Calculated properties

compound & symmetry & functional & electronic DOS in a window of about ±0.4 eV centered on the Fermi energy [states/eV per atom] \\
\hline
rhombohedral Mo$_{3}$WTi$_{4}$C$_{4}$ & R3m, no. 160 & DFT-PBEsol & 0.722 \\